Calculated properties

With GGA-PBEsol, we obtain for a (11-20)-oriented TlTaF6 surface (space group R-3m, rhombohedral) (3.9 Å slab) an electron affinity of 3.3 eV.